The silicon–silicon complex (SiAl–SiAl) in α-Al2O3 in R-3c, no. 167 (charge +1, spin 1/2, about C1 symmetry, nucleus: O with 3 Al at 1.80 to 1.91 Å, 2.3 Å from the atom with the most spin) was studied in HSE06 hybrid DFT (remark: this charge is never the stable one), where its isotropic ¹⁷O hyperfine constant A_iso equals -93.2 MHz, its uniaxial hyperfine constant b of the oxygen-17 nucleus (A∥ = a + 2b) equals -11.6 MHz, its CQ(¹⁷O) equals 2.24 MHz, its asymmetry of the EFG tensor equals 0.74, its integrated spin magnetization in the atom's Voronoi volume equals 0.083 electrons and its local s-channel spin population (PAW-sphere projection) equals 0.010 electrons.